We ran BEEF-vdW on ordered ZnSe0.5Te0.5 (Pmm2) and found that its calculated smallest direct gap is 0.842 eV. When ZnSe0.5Te0.5 (alloy, F-43m) is measured, the band gap is 2.3 eV. When ordered ZnS0.25Se0.75 (P3m1) ((0001) in-plane biaxial strain of -1.5%) is calculated with RS-DDH, the calculated smallest direct gap is 2.656 eV. We ran hybrid DFT (HSE06) on SnCsCO3F (P-6m2) and found that its calculated smallest direct gap is 3.914 eV. When AlB2N3 (Cm) is calculated with DD-r2SCANH, the calculated smallest direct gap is 5.394 eV. When ScRbS2O8 (P-3m1) is calculated with r2SCAN+D3(BJ)-ATM, the calculated smallest direct gap is 4.788 eV. We ran hybrid DFT (HSE06) on the barium strontium antimonide Ba2SrSb2 (P-3m1) and found that its calculated smallest direct gap is 1.126 eV. We ran optB88-vdW on the cesium aluminum silicide CsAlSi (P-6m2) and found that its calculated smallest direct gap is 0.630 eV. We ran DFT (r2SCAN) on boron monoselenide (Fmm2) and found that its calculated smallest direct gap is 3.353 eV.